First-principles data

## ordered CaS0.8Se0.2 [C2/m, No. 12], shear strain of +1.5% between the [001] and [010] directions
r2SCAN meta-GGA results
mh* (harmonic average over directions): 0.558 mₑ
strain energy per atom: 0.798 meV/atom
shearing stress: 0.720 GPa